Calculated properties

crystal & symmetry & lab value & functional & conduction-band effective mass [m₀] \\
\hline
tetragonal GeO$_{2}$ & I$\bar{4}$m2 & - & r²SCAN & 0.52 \\
cubic PuSb$_{4}$O$_{12}$ & Im$\bar{3}$ & - & r²SCAN & 3.50 \\
Tl2ThBr4Cl2 & C2/m & - & r²SCAN+rVV10 & 0.52 \\
triclinic K$_{3}$Gd(C$_{2}$O$_{4}$)$_{3}$·3H$_{2}$O & P$\bar{1}$ & - & r²SCAN+rVV10 & 26.00 \\
Tl2CuCdCl6 & I4/m & - & r²SCAN+rVV10 & 4.00 \\
C16H14BrNO2 & P21 & - & r²SCAN+rVV10 & 5.00 \\
tetragonal Cs$_{2}$SrPa$_{2}$O$_{7}$ & I4/mmm & - & r²SCAN & 26.00 \\
triclinic SrVF$_{6}$ & P$\bar{1}$ & - & r²SCAN+U & 8.40 \\
Sr7TiN6 & Pbcn & - & r²SCAN & 0.62 \\
K5NaCl6 & C2/m & - & r²SCAN+rVV10 & 0.45 \\
trigonal PbVTeO$_{6}$ & P$\bar{3}$1c & - & r²SCAN & 5.50 \\
monoclinic RbKRe$_{2}$O$_{8}$ & C2/m & - & r²SCAN & 5.80 \\
cubic Cs$_{2}$RbIrBr$_{6}$ & Fm$\bar{3}$m & - & r²SCAN+rVV10 & 0.73 \\
C5H8ClNO3 & P212121 & - & r²SCAN+rVV10 & 4.30 \\
tetragonal Ag$_{3}$CuIn$_{4}$Te$_{8}$ & P$\bar{4}$ & - & r²SCAN+rVV10 & 0.07 \\
orthorhombic Fr$_{2}$Sb$_{3}$ & Fmmm & - & r²SCAN+rVV10 & 2.00 \\
monoclinic Li$_{2}$Pb(OH)$_{6}$ & P2$_{1}$/c & - & r²SCAN & 0.66 \\
monoclinic Gd$_{2}$Cl$_{3}$ & C2/m & - & r²SCAN+rVV10 & 4.30 \\
monoclinic YMnTeO$_{6}$ & C2/c & - & r²SCAN+U & 16.00 \\
monoclinic NaRhP$_{2}$O$_{7}$ & P2$_{1}$ & - & r²SCAN & 1.30 \\
monoclinic NaAm$_{3}$Ti$_{2}$Sb$_{2}$O$_{14}$ & C2/m & - & r²SCAN & 7.30 \\
trigonal TlSrScCl$_{6}$ & P$\bar{3}$1c & - & r²SCAN+rVV10 & 3.50 \\
rock-salt CaO & Fm$\bar{3}$m & CaO (phase not stated): electron mass = 0.68 m_e (700 to 800 K, polaron, Hall mobility) & r²SCAN & 0.57 \\
orthorhombic Tl$_{2}$GaBr$_{3}$ & Immm & - & r²SCAN+rVV10 & 0.33 \\
orthorhombic Cu$_{3}$PSe$_{4}$ & Pmn2$_{1}$ & - & r²SCAN & 0.13 \\
C15H11ClN2O3 & P-1 & - & r²SCAN+rVV10 & 8.50 \\
tetragonal Cu$_{2}$CdO$_{4}$ & I4$_{1}$/amd & - & r²SCAN & 1.50 \\
monoclinic CdBO$_{2}$(OH) & P2$_{1}$/c & - & r²SCAN & 0.45 \\
monoclinic Sr$_{5}$PbSe$_{6}$ & C2/m & - & r²SCAN+rVV10 & 0.42 \\
monoclinic ErTaO$_{4}$ & P2/c & - & r²SCAN & 2.00 \\
hexagonal TbHS & P$\bar{6}$m2 & - & r²SCAN & 0.30 \\
orthorhombic CaTbCuSe$_{3}$ & Cmcm & - & r²SCAN & 0.68 \\